First-principles data

## TaNb9 [P4/mmm], (101) surface, 6.4 Å film
HISS results
density of states within about 0.2 eV of the Fermi level: 0.830 states/eV per atom

## ZnPdRhMg [F-43m, cubic]
r2SCAN+SOC results
formation energy: -0.59 eV per atom

## Ni2Ru2Mo [I4mm, tetragonal], Pb atom occupying a Mo lattice site, sublattice concentration 1/5
PBEsol+DMFT results
largest lasting moment of a d shell in the paramagnet: 0.290 μB
largest instantaneous moment of a d shell: 1.770 μB

## Al4Ir5Mo [P4/mmm, tetragonal], neutral Al-on-Mo antisite, 40-atom host supercell
HSE06 results
density of states within about 0.4 eV of the Fermi level: 0.183 states/eV per atom

## Ni2Co3(10-11) surface [R-3m, rhombohedral], 8.5 Å slab
PBEsol results
net magnetic moment: 1.29 μB per atom

## 15R-silicon carbide, Li atom occupying a Si lattice site (site 3 of 5), sublattice concentration 1/35
r2SCAN results
substitution energy: 5.50 eV

## Mg2Cd2S3Se [Cmmm]
r2SCAN results
lattice constant a: 7.643 Å
lattice constant b: 10.84 Å
lattice constant c: 3.823 Å

## SrLaAgSe3 [P21/m], (100) surface, 22.9 Å film
vdW-DF3-opt2 results
ionization potential: 5.36 eV

## AlHf2Si2 [Immm, orthorhombic]
r2SCAN results
lattice constant a: 3.842 Å
lattice constant b: 5.566 Å
lattice constant c: 7.756 Å

## GaCu4Y [Cmmm, orthorhombic], neutral interstitial Y, 36-atom host supercell
HSE06 results
density of states within about 0.4 eV of the Fermi level: 0.342 states/eV per atom

## MoSi2-type Au2Al [I4/mmm]
HISS results
computed band gap: 0.00 eV
expt.: Au2Al (phase not stated): band gap = 0 eV (metallic, no gap)

## Ni4Rh5(001) surface [I4/mmm, tetragonal], 3.6 Å slab
HSE06 results
computed band gap: 0.00 eV

## Li2ZnSiS4 [I-4], (100) surface, 5.5 Å film
HSE06 results
electron affinity: 2.61 eV

## IrPS3Se [C2/m], sheet, 1 layer
HISS+SOC results
computed smallest direct gap: 3.212 eV

## ordered Hf0.25Zr0.75S2 [P2/m, monoclinic]
rVV10 results
hole mass (harmonic mean over directions): 0.704 m_e

## Hf2Zr3S7Se3, V substituting for Hf (next to 2 S and 4 Se) in a sheet, 1 in 4
vdW-DF-C09 results
electron affinity: 5.78 eV